DFT results

crystal, space group, functional, remark, result
tetragonal AlInAs₂(100) [zincblende (110)] with a tetragonal CuInS₂(101) overlayer, -, r2SCAN+rVV10 with HSE06 band edges, -, valence band offset Ev(CuInS₂) − Ev(AlInAs₂) -0.374 eV; conduction band offset Ec(CuInS₂) − Ec(AlInAs₂) -0.584 eV
1L-BiOCl/1L-HfS₂, -, r2SCAN+rVV10, -, interlayer binding energy 12.3 meV/Å²; van der Waals gap 3.27 Å; interfacial dipole shift -0.0568 eV
cubic TiN(100) on cubic TiC(100), -, r2SCAN+rVV10, -, work per unit area to separate the interface into two free surfaces 4.15 J m-2; minimum atom–atom distance between film and substrate 2.09 Å; Φ(TiN) − Φ(TiC) -1.60 eV
cubic TaN(100) on tetragonal ScVO₄(110), -, r2SCAN+rVV10, -, minimum atom–atom distance between film and substrate 2.02 Å; interface dipole (ID) -2.10 eV
I-4 ZnIn2Se4(100) on P41212 SiO2(001), -, r2SCAN+rVV10, -, minimum atom–atom distance between film and substrate 2.04 Å
In0.5Al0.5As0.3125P0.6875/In0.1875Al0.0625Ga0.75As on GaAs(110), -, HSE06+SOC, -, conduction band offset Ec(In₀.₁₈₇₅Al₀.₀₆₂₅Ga₀.₇₅As) − Ec(In₀.₅Al₀.₅As₀.₃₁₂₅P₀.₆₈₇₅) -0.201 eV; valence band offset Ev(In₀.₅Al₀.₅As₀.₃₁₂₅P₀.₆₈₇₅) − Ev(In₀.₁₈₇₅Al₀.₀₆₂₅Ga₀.₇₅As) -0.532 eV; theoretical bandgap of In₀.₅Al₀.₅As₀.₃₁₂₅P₀.₆₈₇₅ 1.88 eV; theoretical bandgap of In₀.₁₈₇₅Al₀.₀₆₂₅Ga₀.₇₅As 1.15 eV
cubic ZrRh₃(111) on cubic Rb₂O(111), -, r2SCAN+rVV10, -, minimum atom–atom distance between film and substrate 3.26 Å; interface dipole (ID) 2.92 eV
Sc6Sn2O, Fm-3m, r2SCAN, -, incompressibility 85 GPa
Cmcm ZrSi2(010) on Fm-3m Co(100), -, r2SCAN+rVV10, -, work per unit area to separate the interface into two free surfaces 5.29 J m-2; minimum atom–atom distance between film and substrate 2.31 Å; Φ(ZrSi₂) − Φ(Co) -0.00110 eV
Pn-3m Cu2O(111) on R-3m Al4C3(0001), -, r2SCAN+rVV10 with HSE06 band edges, -, valence band offset Ev(Cu₂O) − Ev(Al₄C₃) -0.416 eV; conduction band offset Ec(Cu₂O) − Ec(Al₄C₃) -0.606 eV
cubic HfB₁₂(111) on hexagonal Ti(0001), -, r2SCAN+rVV10, -, work per unit area to separate the interface into two free surfaces 8.73 J m-2; minimum atom–atom distance between film and substrate 2.31 Å; Φ(HfB₁₂) − Φ(Ti) 1.31 eV
P-3m1 ZrTe2(0001) on P-3m1 CaZn2As2(0001), -, r2SCAN+rVV10 with HSE06 band edges, this method failed a lab check: a barrier's change between two metals on one substrate, n-type barrier height 1.39 eV; p-type barrier height -0.180 eV